step H2* + O* → OH* + H* on Ru(0001) with a preadsorbed O coverage of 7.9 nm⁻², cell cross-section 1.02 nm^2 | harmonic transition-state theory on rev-vdW-DF2 (remark: this method missed its lab check on clean surfaces' barriers) | log₁₀(k_1/s⁻¹), forward step, per site with θ = 1 for each adsorbed reactant, T = 200 °C 5.7 | log₁₀(k_1/s⁻¹), forward step, per site with θ = 1 for each adsorbed reactant, T = 300 °C 6.9 | log₁₀(k_1/s⁻¹), forward step, per site with θ = 1 for each adsorbed reactant, T = 400 °C 7.8 | log10 of the reverse rate constant in s⁻¹ at 300 °C, per site at unit coverages 5.5
Mo(PF2)(PF3)3* → Mo(PF3)3* + PF2* on Mo(110) | harmonic transition-state theory on r2SCAN+rVV10//rev-vdW-DF2 (remark: the same calculation in rev-vdW-DF2 missed its lab check on barriers) | log10(k_1/s⁻¹), forward step, T = 200 °C 5.5 | log10(k_1/s⁻¹), forward step, T = 300 °C 6.8 | log10(k_1/s⁻¹), forward step, T = 400 °C 7.7 | log10 of the reverse rate constant in s⁻¹ at 300 °C, per site at unit coverages 1.8